DFT results

formula & symmetry & theory & calculated smallest direct band-gap energy E$_{g}$,dir [eV] \\
\hline
K2LaSb3O10 & P23 & r²SCAN+U & 1.74 \\